Formula, Space group, Case, Method, Remark, Result
3C-SiC (F-43m) with As on 3.12% of the C sites (1.5×10²¹ cm⁻³), -, "periodic array of neutral dopants, at the undoped r2SCAN lattice, no spin-orbit coupling", r²SCAN, the same calculation in HSE06 missed its lab check, calculated change in the band gap (undoped host with as many electrons in jellium) -0.013 eV; optical effective mass (undoped host with as many electrons in jellium) 0.371 m_e; unscreened plasma energy (undoped host with as many electrons in jellium) 2.37 eV
amorphous 10:1:1 indium-gallium-zinc oxide, -, "In atom (bonded to 5 O; 3.43 Å from the defect) at interstitial H (charge +1; as a hydroxyl; nearest metals In at 2.5 Å, In at 2.6 Å, In at 2.7 Å, In at 2.9 Å and In at 3.1 Å)", r²SCAN, "such values missed their lab check, which had only other elements; a learned potential made the glass; includes a lasting rearrangement of the glass; the sign means little, as η is near 1", quadrupole coupling C_Q of ¹¹⁵In 357 MHz; field-gradient asymmetry η 0.93
"one CH4 molecule on free-standing nanoporous monolayer h-BN (one six-atom ring removed, 6 rim atoms each terminated by one H)", -, -, transition-state theory on HSE06-D3(BJ) on r2SCAN+rVV10 geometries, "not checked against measurements; rough, by a factor of ten or more; no tunnelling", "log10 of the rate of crossing the barrier through the sheet in s⁻¹ (per opening, from the gas at 1 bar, 25 °C) -31.6; log10 of the rate of crossing the barrier through the sheet in s⁻¹ (per opening, from the gas at 1 bar, 400 °C) -11.2"
beta-Si3N4, P63/m, "B on Si's site next to C on Si's site, charge +1, spin 1, about Cs symmetry, nucleus: B with 4 N at 1.55 to 1.61 Å, part of the defect, 1.61 Å from the atom with the most spin", HSE, in a test radical the isotropic part was over 25% off the all-electron value, principal ¹¹B hyperfine value (smallest in size) -9.07 MHz; principal ¹¹B hyperfine value (middle in size) -17.0 MHz; principal ¹¹B hyperfine value (largest in size) -17.5 MHz; core-polarization part of the isotropic ¹¹B hyperfine coupling 1.38 MHz
Ni2Al3, P-3m1, "nickel interstitial, in an open site, not as a dumbbell, lowest such form found", r2SCAN + dilute-defect thermodynamics with r2SCAN vibrations, not checked against measurements, log10 of the equilibrium concentration per lattice site at 400 °C (stoichiometric crystal) -4.2; log10 of the equilibrium concentration per lattice site at 400 °C (0.2 at.% excess Al) -5.3; log10 of the equilibrium concentration per lattice site at 400 °C (0.2 at.% excess Ni) -2.5
amorphous 3:1:2 indium-gallium-zinc oxide, -, "O atom (bonded to 2 In and 1 Ga; 3.03 Å from the defect) at an O vacancy holding one H (charge +1; as H on metal; the missing O was bonded to 2 In and 1 Ga; nearest metals Ga at 1.8 Å, In at 2.2 Å, In at 2.4 Å, Ga at 3.4 Å and Zn at 3.5 Å)", r²SCAN, such values missed their lab check; a learned potential made the glass, quadrupole coupling C_Q of ¹⁷O 5.07 MHz; field-gradient asymmetry η 0.39
the aqueous equilibrium [ReO3Cl(H2O)2] + Cl⁻ + H⁺ ⇌ [ReO2Cl2(OH)(H2O)] + H2O, -, -, PBE0-D3(BJ)/SMD//B3LYP-D4 with no outer waters and a literature proton hydration energy, "not checked against measurements, and ωB97M-V/SMD's mean absolute error on binding constants is 8.1 log units", log10 of the equilibrium constant at 25 °C -2.7
polar orthorhombic Hf0.5Zr0.5O2 (space group 29) with cation-site Mg at 3.12% and compensating O vacancies on 1.56% of the O sublattice, -, "(001) film at +2% biaxial strain, one quasi-random Zr16Hf15MgO63 cell, lowest unconstrained path found for polarization reversal in 32 formula units", r²SCAN, not checked against measurements; the path passes a structure below both polar states; its saddle is one of uniform reversal, switching barrier 11.7 meV per formula unit
HfO2, P42/nmc, Bi on Hf's site, r²SCAN, -, Bader charge of the Bi atom (defect charge +1) 2.62 e; Bader charge of the Bi atom (defect charge -1) 2.05 e
Ag at the Σ13 symmetric tilt grain boundary of bcc Mo with boundary plane (431) and tilt axis [-111], -, "substituting on the most compressed Mo site, one solute atom per 1.01 nm²", r²SCAN, this method missed its lab check, segregation energy from a substitutional site in bulk Mo (negative if bound) -0.53 eV
a-InGaZnO4 at a low density of 5.53 g/cm³, -, "O atom (bonded to 2 In and 1 Ga; 3.24 Å from the defect) at an O vacancy holding one H (charge +1; as H on metal; the missing O was bonded to 2 In and 1 Ga; nearest metals In at 2.1 Å, In at 2.2 Å, Ga at 2.9 Å, Zn at 3.8 Å and Zn at 4.1 Å)", r²SCAN, such values missed their lab check; a learned potential made the glass, quadrupole coupling C_Q of ¹⁷O 5.59 MHz; field-gradient asymmetry η 0.32
CO adsorbed on Si-terminated tetragonal WSi2(112), -, 1.24 nm² cell, rev-vdW-DF2, at best metastable in rev-vdW-DF2; lies above a mixture of thinner and denser layers in rev-vdW-DF2, work function (3.2 per nm²) 5.27 eV; mean Bader charge per adsorbate (3.2 per nm²) -0.42 e
amorphous 3:2:1 indium-gallium-zinc oxide, -, "Ga atom (bonded to 5 O; 3.75 Å from the defect) at interstitial H (charge -1; as a hydroxyl; nearest metals Zn at 2.3 Å, In at 2.5 Å, Ga at 2.6 Å, In at 2.8 Å and In at 3.4 Å)", LAK on r2SCAN geometries, "such values missed their lab check; a learned potential made the glass; it may ionize in a larger cell; metals trap two of the electrons, and in HSE06 such forms are almost never as stable as charge +1; the sign means little, as η is near 1", quadrupole coupling C_Q of ⁷¹Ga 9.7 MHz
reaction Ni(EtCp)2* → Ni(EtCp)* + (EtCp)* on Si-terminated NiSi2(111), -, -, r2SCAN+rVV10//rev-vdW-DF2, "the same calculation in rev-vdW-DF2 missed its lab check; the path may rise further; only an estimate, as no saddle converged", activation barrier from the adsorbed reactant 0.81 eV; energy of the transition state relative to the gas-phase reactant -0.65 eV
Ce-doped polar orthorhombic Hf0.5Zr0.5O2 (Pca2₁) with Ce on 6.25% of cation sites, -, "(001) film at +1% biaxial strain, one quasi-random Hf15Zr15Ce2O64 cell, lowest unconstrained path found for polarization reversal in 32 formula units", LDA, not checked against measurements, switching barrier 40.6 meV per formula unit
Co, P63/mmc, "free-standing 1.05 nm diameter [0001] nanowire, 33 atoms per repeat", GGA-PBEsol, a lower magnetic state may have been missed, density of states at the Fermi level 0.833 states/(eV atom)
amorphous indium gallium oxide with an atomic In:Ga ratio of 3:1, -, "O atom (bonded to 4 In; 3.93 Å from the defect) at interstitial H (charge -1; as a hydroxyl; nearest metals In at 2.6 Å, In at 2.7 Å, In at 2.8 Å, In at 2.9 Å and In at 3.1 Å)", LAK on r2SCAN geometries, "such values missed their lab check; a learned potential made the glass; it may ionize in a larger cell; metals trap two of the electrons, and in HSE06 such forms are almost never as stable as charge +1; the sign means little, as η is near 1", quadrupole coupling C_Q of ¹⁷O 1.71 MHz
Al3Li, Pm-3m, Al on Li's site paired with one Li vacancy, PBEsol + transition-state theory with r2SCAN vibrations, the same calculation in r2SCAN missed its lab check on diffusion in compounds, log10 of the defect's own diffusion coefficient in cm²/s at 300 °C -11.6
formation of Ta(HF)(NH)F2* from Ta(NH2)F3* on the N-terminated (10-11) facet of ε-phase TaN, -, -, rev-vdW-DF2, this method puts whole depositions too far uphill, reaction energy (each species adsorbed separately) 1.39 eV
HNEtMe adsorbed on amorphous SiO2 with 4.1 OH per nm², -, "coverage 0.69 per nm², reacted: C3H10N (with H from the surface, unbound)", HSE06-D3//r2SCAN+rVV10, "the same calculation in r2SCAN+rVV10 missed its lab check; one small patch, and a learned potential made the glass; the surface is metastable, as it has a lower form; other products may be lower", reactive adsorption energy from the gas (negative if exothermic) -1.18 eV
bare Ru(0001), -, "etch step HF(g) → F (on 3 Ru) + H (on 3 Ru) (HF breaking its H-F bond), 1.01 nm² cell", rev-vdW-DF2//r2SCAN+rVV10, not checked against measurements, activation barrier (from the adsorbed state) 0.36 eV; transition-state energy (relative to the separated reactants) 0.15 eV; reverse barrier 1.06 eV; overall barrier (largest rise from any state to a later one) 0.36 eV
amorphous gallium zinc oxide with an atomic Ga:Zn ratio of 5:1, -, "O atom (bonded to 3 Ga; to 2 Ga without the defect; 3.97 Å from the defect) at interstitial H (charge +1; as a hydroxyl; nearest metals Ga at 2.4 Å, Ga at 2.6 Å, Ga at 2.6 Å, Ga at 2.8 Å and Ga at 3.4 Å)", HSE06 on r2SCAN geometries, such values missed their lab check; a learned potential made the glass; includes a lasting rearrangement of the glass, quadrupole coupling C_Q of ¹⁷O 6.67 MHz
monolayer WSe2 with an adsorbed Ti_2 cluster, -, "lowest form found, unreacted with the surface", GGA-PBEsol, the same calculation in r2SCAN+rVV10 missed its lab check, binding energy per atom against isolated adatoms (positive if bound) 0.73 eV; energy to detach one atom as an isolated adatom 1.46 eV; energy per atom relative to the bulk metal 2.99 eV; binding energy per atom against free atoms (positive if bound) 2.83 eV
monoclinic (P21/c) HfO2 with Al on 6.25% of the cation sites and compensating vacancies on 1.56% of the O sites, -, "clamped to the polar phase's (001) plane at -1% biaxial strain, in its own lowest orientation, one quasi-random Hf30Al2O63 cell", LDA, not checked against measurements, shortest edge of the pseudocubic cell 4.909 Å; middle edge of the pseudocubic cell 5.115 Å; longest edge of the pseudocubic cell 5.238 Å